DFT results

Task: estimate the r²SCAN result for the point defect V(S)× (site 5 of 8) in a sheet of HfNbS8Sn2 (36-atom supercell, elemental reference states).
Answer: formation energy 2.2 eV

Q: What does MACE-MPA-0 (machine-learned potential) give for a neutral Cu vacancy (next to 8 Cu) in RuNiCu9Al [P3m1] (36-atom cell, from the pure elements)?
A: The formation energy is 0.9 eV.

Q: What does r2SCAN+rVV10 give for the point defect Al(Nb)× (next to 1 Al, 8 Co and 5 Nb) in AlCoNbRu [P4mm, #99] (48-atom supercell, elemental reference states) (remark: not the ground state; doubtful: it includes the strain energy of another functional's geometry)?
A: The formation energy is -0.7 eV.

Task: estimate the GGA-PBEsol result for the point defect V(Ti)× in NTaTi3 [Pm-3m, #221] (40-atom supercell, elemental reference states).
Answer: formation energy 4.3 eV

Q: What does GGA-PBEsol give for the point defect P(i)× in AlGaIn2P4 [Pm, #6] (32-atom supercell, elemental reference states)?
A: The formation energy is 2.8 eV.

Q: What does r²SCAN give for the point defect P(Hg)× in AgHgPS4 [Pc, #7] (28-atom supercell, elemental reference states) (remark: doubtful: it includes the strain energy of another functional's geometry)?
A: The formation energy is 2.2 eV.

Task: estimate the PET-OMat-S (machine-learned potential) result for the point defect V(S)× (site 1 of 4) in Cd5S6Zn [R3, #146] (24-atom supercell, elemental reference states).
Answer: formation energy 2.5 eV

Task: estimate the GGA-PBEsol result for the point defect V(Ir)× in CaIrLaSr2 [P4/mmm, #123] (30-atom supercell, elemental reference states).
Answer: formation energy 0.9 eV

Q: What does r2SCAN+D3(BJ) give for the point defect Te(i)× in Hf4Se7Te [P3m1, #156] (36-atom supercell, elemental reference states)?
A: The formation energy is 2.5 eV.

Task: estimate the HSE result for the point defect Ge(Sn)× (site 2 of 4) in Ge5Sn2 [P1, #1] (28-atom cell, Sn-rich growth conditions) (remark: doubtful: it includes the strain energy of another functional's geometry).
Answer: formation energy -0.1 eV

Task: estimate the MACE-MPA-0 (machine-learned potential) result for the point defect H(i)× in Cs2P2Ti [Ibam, #72] (30-atom supercell, elemental reference states).
Answer: formation energy -0.1 eV

Task: estimate the PET-OMat-S (machine-learned potential) result for a neutral As vacancy (5-fold site) in La2Ir4InAs3 [P-4m2] (30-atom cell, from the pure elements).
Answer: formation energy 3.0 eV